{"compound": "Sn2Si2CGe3", "space_group": "Amm2", "system": "-3% uniaxial strain along [001]", "method": "HSE06", "remark": "without LO-TO splitting", "highest phonon wavenumber at q = 0 (without LO–TO splitting) [cm-1]": 554}